NbTaV (Imma) by r2SCAN → lowest Γ-point phonon frequency excluding acoustic modes (imaginary reported as negative) 97.63 1/cm